DFT results

We ran HISS on regular silicon-silicon bond near the interface of SiO₂ on Si(001) (0.2 Å into the amorphous SiO2 from interface 2, total charge 0, reaction: Si-Si + H2 → Si-H + H-Si) (remark: one path at one site in one model; a route with other bond changes is lower; not checked against measurements) and found that its transition-state energy relative to the isolated neutral site and gas-phase H₂ is 3.04 eV.
When an O vacancy near the interface of amorphous HfO2 on amorphous SiO2 (0.3 Å into the amorphous HfO2 from interface 1, total charge 0, reaction: the O vacancy + H2 → 2 H on its cations) is calculated with HISS (remark: one path at one site in one model; the H2 is bound to the site; not checked against measurements), the transition-state energy relative to the isolated neutral site and gas-phase H₂ is 0.89 eV and the relative energy of the final state (zero: separated neutral site and H₂ gas molecule) is -0.70 eV.